Simulation summary

FPSi (#160)
functional: r²SCAN+rVV10
energy per unit area required to peel a layer from the bulk: 12.3 meV/Å^2
exfoliation energy per atom: 44 meV/atom
ΔV_vac across the monolayer: 1.02 eV
monolayer thickness t (top to bottom atomic plane): 2.54 Å

lithium tin chloride (Li2SnCl6) (#162)
functional: r²SCAN+rVV10
energy per unit area required to peel a layer from the bulk: 10.6 meV/Å^2
exfoliation energy per atom: 40 meV/atom
interlayer binding energy for an energetically more favourable stacking: 11.2 meV/Å^2
ionisation energy I of the free-standing layer: 8.49 eV